First-principles data

| Formula | Space group | Functional | Lowest q = 0 optical phonon frequency ν_opt (minus sign if imaginary) [cm⁻¹] |
|---|---|---|---|
| I8Li6Mg | Fm-3m | PET-MAD-S 1.6 (machine-learned potential) | 51.06 |